DFT results

Q: What does r2SCAN give for an O atom (bonded to 2 In and 1 Zn; 2.67 Å from the defect) at interstitial H (charge -1; as H on metal; nearest metals Zn at 1.7 Å, In at 1.8 Å, Ga at 3.0 Å, Zn at 3.0 Å and Ga at 3.5 Å) in a-InGaZnO4 cooled at a rate of 270 × 10¹² K/s (remark: not checked against measurements; a learned potential made the glass; usually not the lowest form at this charge; without the cell's charged background, about 0.2 eV higher per unit of positive charge; with the core hole its sign may differ)?
A: The initial-state O 1s core-level binding energy shift relative to the O average in the defect-free film is -0.39 eV and the change in the atom's initial-state O 1s binding energy on introducing the defect is -0.06 eV.

Q: What does r²SCAN on r²SCAN+rVV10 geometries give for a surface Ru atom (bonded to H and 9 Ru, and to C and Hf of the adsorbate; 0.1 Å above the adsorbate-free surface's top heavy atom) beside reacted Hf(MeCp)2Me(OMe) (split into C13H17HfO (on Ru) and CH3 (on Ru)) on bare Ru(0001) (coverage 0.63 per nm²) (remark: other products may be lower)?
A: The ground-state q_Bader(Ru) is -0.01 e and the Bader charge of Ru with the core hole (hole charge included) is -0.28 e.

Q: What does transition-state theory on r²SCAN+rVV10 give for the reaction O-H* + Ir(acac)3 → O-Ir(acac)2* + Hacac (Ir(acac)3 = tris(acetylacetonato)iridium) at a full inhibitor layer of (dimethylamino)trimethylsilane (bound by SiMe3(NMe2) + H* → SiC3H9* + C2H7N; 2.8 per nm²) on amorphous SiO2 surface with an OH density of 4.1 nm⁻² (supercell area 1.45 nm², p_gas = 10 Pa) (remark: not checked against measurements; from a constrained structure, not a true saddle; one patch of a glass that a learned potential made; the slab has a lower form; with estimated vibrations)?
A: The log10 of the reactive sticking coefficient at 250 °C is -46.0.

Task: estimate the r²SCAN+rVV10 result for tricarbonyl(2,3-dimethylbutadiene)ruthenium adsorbed on amorphous Al2O3 with 7.2 OH per nm² (coverage 0.90 per nm², intact) (remark: not checked against measurements; one small patch, and a learned potential made the glass; the surface is metastable, as it has a lower form).
Answer: E_slab+ads − E_slab − E_ads,free -0.98 eV